Calculated properties

According to harmonic transition-state theory on rev-vdW-DF2, the surface reaction C2H2(ads) + O(ads) → CHC(ads) + OH(ads) on Ru(0001) (remark: this method missed its lab check on barriers) has a log10 of the forward rate constant in s⁻¹ at 200 °C, per site at unit coverages of -4.7, a log10 of the forward rate constant in s⁻¹ at 300 °C, per site at unit coverages of -1.5, a log10 of the forward rate constant in s⁻¹ at 400 °C, per site at unit coverages of 0.8 and a log10 of the backward rate constant in site⁻¹ s⁻¹ at 300 °C and unit coverages of 3.7.
According to harmonic transition-state theory on optB88-vdW//rev-vdW-DF2, *N2H4 → *NH2NH + *H on Mo(110) predosed with oxygen to 8.0 atoms nm⁻² (1.12 nm² surface supercell) (remark: the same calculation in rev-vdW-DF2 missed its lab check on clean surfaces' barriers; the barrier may be too high, as the path starts above the reactants' lowest state; any barrier to entering the layer is left out) has a log10 of the reactive sticking coefficient at 300 °C, neglecting site blocking by the layer of 0.0.
At the LAK on r2SCAN geometries level, an O atom (bonded to 2 In, 1 Ga and 1 Zn; 2.53 Å from the defect) at an O vacancy (charge 0; the missing O was bonded to 3 In and 1 Zn; nearest metals Zn at 1.6 Å, In at 1.6 Å, In at 2.3 Å, In at 2.5 Å and Ga at 3.6 Å) in amorphous InGaZnO4 (remark: such values missed their lab check; a learned potential made the glass) shows an oxygen-17 quadrupolar coupling C_Q of 2.62 MHz.
At the r2SCAN on r2SCAN+rVV10 geometries level, one He atom in compacted amorphous SiO2 (lowest-energy site in one cell, centered 2.64 Å from the nearest atom of the pristine glass, shortest contact He–O 2.68 Å) (remark: not checked against measurements; the glass is a bond-switching model) shows an incorporation energy relative to the isolated gas species (negative if bound) of 0.06 eV.
According to dielectric-dependent range-separated hybrid r2SCAN, an adatom of Ti on free-standing monolayer MoS2 (2H) under 4% biaxial tension (remark: such values missed their lab check) has a transition level ε(2+/+) measured from the VBM of 0.28 eV, a transition level ε(2+/+) measured down from the CBM of 1.48 eV, a position of the +2/+1 defect transition level relative to E_vac of -6.09 eV, a transition level ε(+/0) measured from the VBM of 0.72 eV, a transition level ε(+/0) measured down from the CBM of 1.03 eV and a position of the +1/0 defect transition level relative to E_vac of -5.64 eV.
According to DD-r2SCAN, a substitutional technetium impurity at the hafnium site in m-HfO2 (net spin 1 μB at charge +2 and 2 μB at charge +1) (remark: the host also self-traps holes; such barriers missed their lab check, and real ones can be far lower) has a classical hole capture barrier at charge +1 from the configuration coordinate diagram of 0.03 eV and a non-radiative hole-capture barrier by Marcus theory, starting from charge state +1 of 0.02 eV.
At the r2SCAN+rVV10 level, the reaction O-H* + Hf(NMe2)4 → O-Hf(NMe2)3* + HNMe2 (Hf(NMe2)4 = tetrakis(dimethylamido)hafnium) at a full inhibitor layer of acetic acid (bound by AcOH + OH* → C2H3O2* + H2O; 4.1 per nm²), less one molecule per cell, on a-TiO2 with an OH site density of 4.1 sites/nm² (1.46 nm² surface unit cell) (remark: not checked against measurements; one patch of a glass that a learned potential made) shows a reaction energy before product desorption, relative to the separated reactants of -2.44 eV and a net reaction energy with reactants and products at infinite separation of -1.73 eV.
At the HSE06 ΔSCF on r2SCAN+rVV10 geometries level, a surface Ga atom (bonded to 2 O and 3 F; 1.2 Å below the surface's top heavy atom; one of 4 alike) of fluorinated β-Ga2O3(010), with 2.9 terminal F and 8.7 bridging F per nm² (remark: its lab check passed, but had no case like this; the surface is metastable, as it has a lower form; its calibration, in a metal, may not carry over) shows a Ga 2p3/2 binding energy (referenced to the vacuum level, calibrated to one measured line) of 1125.84 eV.
At the r2SCAN-D4//ωB97X-D3(BJ) level, the gas-phase dissociative ionization e⁻ + C2F5COF → CF3CFCFO + F⁺ + 2 e⁻ (parent molecule: pentafluoropropionyl fluoride) shows a 0 K thermochemical threshold energy of 21.91 eV.
At the PBEsol on HSE06 geometries level, Mg_Si in Si (elemental silicon) (charge +1, spin 3/2, about Td symmetry, nucleus: Si with 3 Si at 2.33 Å and 1 Mg at 2.59 Å, 2.59 Å from the atom with the most spin, mean of 4 alike) (remark: a mean over unlike nuclei or directions; the isotropic part lacks core polarization) shows an isotropic hyperfine constant a(²⁹Si) of -15.2 MHz and a ²⁹Si dipolar hyperfine coupling T (A∥ = a_iso + 2T) of -9.05 MHz.
At the r2SCAN+rVV10 level, the band of the Al-N stretch of NH2 bonded to Al (mixed with the motion of the slab's own bonds; the lower in wavenumber of 2 such; 2 modes per cell) at the reacting site before the step N-H* + Hf(NMe2)4 → N-Hf(NMe2)3* + HNMe2 on (10-10) surface of AlN with one NH2 group bonded to each outermost aluminum and one hydrogen atom to each outermost nitrogen (0.9 nm² supercell) shows a lowest harmonic frequency in the band of 711 1/cm and an ω_harm (highest mode of the band) of 715 1/cm.
According to rev-vdW-DF2, the α-Al2O3(0001)-supported Pt_6 cluster (bare support) (most stable configuration found, no reaction with the surface) (remark: the same calculation in r2SCAN+rVV10 missed its lab check) has an energy gain per atom on clustering of isolated adatoms (positive if clustering is favourable) of 1.84 eV, a reaction energy for cluster(N) → cluster(N−1) + isolated adatom, all adsorbed of 2.60 eV, an E_form per atom (vs. bulk metal) of 1.63 eV, a binding energy relative to separate adsorbed clusters of 4 and 2 atoms (positive if bound) of 2.68 eV and a binding energy relative to separate adsorbed clusters of 3 and 3 atoms (positive if bound) of 2.99 eV.
At the r2SCAN level, an In atom (bonded to 5 O; 2.61 Å from the defect) at interstitial H (charge -1; as H on metal; nearest metals In at 1.9 Å, Ga at 2.4 Å, In at 2.6 Å, Ga at 2.9 Å and In at 3.0 Å) in In-Ga-O in the amorphous phase (In:Ga at. ratio 2:1) (remark: not checked against measurements; a learned potential made the glass; usually not the lowest form at this charge; without the cell's charged background, about 0.2 eV higher per unit of positive charge; with the core hole its sign may differ) shows a ΔE_B(In 1s, initial state) with respect to the pristine-film In average of -0.10 eV and an initial-state ΔBE(In 1s) vs. the same atom without the defect of 0.05 eV.
At the r2SCAN with semicore states level, an O atom (bonded to 3 In and 1 Zn at 2.09 to 2.22 Å) in amorphous In-Ga-Zn-O (In:Ga:Zn = 3:2:1) (quenched, defect-free, sample ID 1) (remark: such values missed their lab check; a learned potential made the glass) shows an oxygen-17 quadrupolar coupling C_Q of 3.63 MHz.
At the r2SCAN + harmonic transition-state theory level, H_i migration in NiSi (nickel monosilicide) (Pnma) (along [100], the slowest diffusion direction, tunneling neglected) (remark: not checked against measurements) shows a log10 diffusivity (m²/s, T = 100 °C) of -12.5, a log10 diffusivity (m²/s, T = 400 °C) of -9.5, a log10 diffusivity (m²/s, T = 800 °C) of -8.2, an Arrhenius activation energy E_a of diffusion at 400 °C of 0.48 eV and a log10 D_0 (D_0 in m²/s, T = 400 °C) of -5.9.
According to r2SCAN+rVV10, tetragonal ZrO2:Al,W (P42/nmc, 12.5% Al and 6.25% W relative to all cations) (cell and ions relaxed to zero stress, single Zr26Al4W2O64 SQS cell) (remark: not checked against measurements; the tetragonal cell is distorted, and is tetragonal only on average) has a Hill-averaged bulk modulus of 185 GPa and a shear modulus G (VRH) of 65 GPa.